1. RaAuAmSe3 (Cmcm): r²SCAN+rVV10 mean Bader basin volume (Ra) 30.3 Å³, mean Bader basin volume (Au) 23.7 Å³, mean Bader basin volume (Am) 20.7 Å³, mean Bader basin volume (Se) 31.0 Å³
2. Y5Rh4Si10 (P4/mbm): DFT-r2SCAN resistivity times mean free path along worst axis 45.7 ×10⁻¹⁶ Ω m²